Computed values

According to vdW-DF3-opt2, Mg2Pt5P2 in P4/mmm has a density of electronic states g(E) within roughly 0.2 eV on either side of the Fermi level of 0.218 states/eV per atom.
At the DFT-HSE06 level, La4PdO7 in C2/m (+1% [001] uniaxial strain) shows a calculated band gap Eg of 2.2 eV.
At the DFT-r2SCAN level, CaMg2S3 in C2/m (remark: doubtful) shows an average electron effective mass of 0.46 m₀.
At the N12-SX level, Zr2GeP3 in P-4m2 shows a calculated band gap Eg of 0.0 eV.
According to DFT-r2SCAN, Ta3MoN2 in P3m1 has a cell length a of 3.069 angstrom, a c lattice constant of 9.628 angstrom, a mass per unit volume of 14.10 g/cm³ and an average nearest-neighbour interatomic distance of 2.156 angstrom.
At the DFT-HSE06 level, copper(II) aluminate in Fd-3m (+0.5% [111] uniaxial strain) shows a net magnetic moment μ of 0.1 μB/atom.
At the DFT-r2SCAN level, TaIr2 in Cmmm shows a formation enthalpy of -0.7 eV atom⁻¹.
According to DFT-r2SCAN, CsAuO in Cmcm has a formation enthalpy of -0.9 eV atom⁻¹.
At the DFT-r2SCAN level, YAlGeO5 in Pbam (biaxial ε∥ = +4.5%, (010) plane) shows a volume per atom of 11 A^3/atom.
According to DFT-HSE06, Na2ZnSnCl6 in R3 (in the unit cell of Na2CdSnCl6) has a calculated direct gap Eg,dir of 4.041 eV.
According to DFT (LDA), Cu5SnSi in P4/mmm (-3% strain along [110], no Poisson relaxation) has a density of electronic states g(E) within roughly 0.2 eV on either side of the Fermi level of 0.278 states/eV per atom.
At the DFT-r2SCAN level, HfCrAl6 in P4/mmm (remark: doubtful) shows a formation enthalpy of -0.3 eV atom⁻¹.